Calculated properties

Formula & Symmetry & Method & Volume [A^3/atom] \\
\hline
Mn₉Zr₂Hf & P3m1 & DFT (r2SCAN) & 15.9 \\